* B1 C1 Sc6 (#10), superlattice with 1/1 periodicity: AM05 calculated band gap 0.00 eV
* AlB2-type MgB2 (P6/mmm): PBEsol+SOC calculated band gap 0.00 eV [observed: band gap = 0 eV (a metal, no gap)]
* Ba6 Ge1 O2 Sn1 (#123), superlattice with 1/1 periodicity: DFT-HSE06 calculated band gap 0.00 eV
* PtPdNiGa (Pmmm): DFT-HSE06 calculated band gap 0.00 eV
* As1 Bi1 Cs3 K2 Rb1 (#156), superlattice with 2/2 periodicity: DFT-HSE06 calculated band gap 0.43 eV
* Ni4 Si1 (#87): DFT-r2SCAN calculated band gap 0.00 eV
* Br1 Cl1 In2 (#123), superlattice with 1/1 periodicity: HISS calculated band gap 1.93 eV
* Cs3 Rb3 Se5 Te1 (#157), superlattice with 2/2 periodicity: DFT-PBEsol calculated band gap 0.78 eV